First-principles data

Ag₂InAlSe₄ (I-4, No. 82)
functional: a thermal average over PBEsol's bands (fitted to HSE06's)
m*_cond (electrons, HSE06 bands): 0.153 m_e

InAlTe₃ (Cc, No. 9)
functional: a thermal average over PBEsol's bands (fitted to HSE06's, with spin-orbit coupling)
m*_cond (electrons, HSE06 bands): 0.320 m_e
conductivity effective mass of holes from the HSE06 band structure: 0.591 m_e

2H-tin(IV) sulfide
functional: a thermal average over PBEsol's bands (fitted to HSE06's)
m*_cond (electrons, HSE06 bands): 0.462 m_e

Ba₂Pb₃O₈ (C2/m, No. 12)
functional: a thermal average over PBEsol's bands (fitted to HSE06's)
m*_cond (electrons, HSE06 bands): 0.424 m_e

scheelite SrWO4 (I41/a), carriers: electrons
functional: a thermal average over PBEsol's bands (fitted to HSE06's, with spin-orbit coupling)
remark: not converged
m*_cond (electrons, HSE06 bands): 3.370 m_e

Li₂Tl₂GeTe₄ (Fmm2, No. 42)
functional: a thermal average over PBEsol's bands (fitted to HSE06's, with spin-orbit coupling)
m*_cond (electrons, HSE06 bands): 0.519 m_e

NaInCl4 (C2/m)
functional: a thermal average over PBEsol's bands (fitted to HSE06's)
m*_cond (electrons, HSE06 bands): 0.545 m_e

Bi₂OSe₂ (P4/nmm, No. 129)
functional: a thermal average over PBEsol's bands (fitted to HSE06's, with spin-orbit coupling)
m*_cond (electrons, HSE06 bands): 0.119 m_e